Computed values

Formula & Symmetry & System & Functional & Remark & Maximum zone-center phonon frequency (no LO-TO splitting) [1/cm] \\
\hline
Ti2Ag & I4/mmm & at the lattice parameters of Zr2Ag & CHGNet 0.3.0 (machine-learned potential) & doubtful: it relaxed to a cell whose proportions differ from the given one's by over 8%; without LO-TO splitting & 138 \\
SrIn2As2 & P63/mmc & [11-20] axis strained uniaxially by -1.2% & r2SCAN & without LO-TO splitting & 211 \\
Ba2ZrTiO6 & P4mm & (110)-plane biaxial strain: -3%, cell clamped out of plane & rigid-ion Morse (force field) & doubtful; without LO-TO splitting & 1047 \\
Sr2TiSnO6 & Fm-3m & - & PBE & without LO-TO splitting & 789 \\
MgHgSe2 & P3m1 & - & PBEsol & doubtful; without LO-TO splitting & 275 \\
Pb2YTaS6 & C2/m & - & SevenNet-l3i5 (machine-learned potential) & without LO-TO splitting & 409 \\
PdCu4Al4Sn & Cm & - & PET-OMat-S (machine-learned potential) & without LO-TO splitting & 370 \\
LiBiGe2O6 & P4/mmm & - & r2SCAN & without LO-TO splitting & 882 \\
CeRu4P12 & Im-3 & - & MACE-MPA-0 (machine-learned potential) & without LO-TO splitting & 411 \\
CuAu-ordered Ga2PAs & P-4m2 & - & PBE+rVV10L & without LO-TO splitting & 336 \\
W3Mo2Si10 & C2/m & - & PET-OMAD-S (machine-learned potential) & without LO-TO splitting & 427 \\
TiGeSi4N8 & I-4 & - & PET-OMat-S (machine-learned potential) & without LO-TO splitting & 882 \\
SnSiO4 & F-43m & - & SevenNet-l3i5 (machine-learned potential) & without LO-TO splitting & 1042 \\
K2Hg2AsSb & P-6m2 & - & PBEsol & without LO-TO splitting & 167 \\
PtNiSi & P3m1 & - & MACE-MPA-0 (machine-learned potential) & without LO-TO splitting & 350 \\
TaMn2 & P63/mmc & - & PBEsol & without LO-TO splitting & 321 \\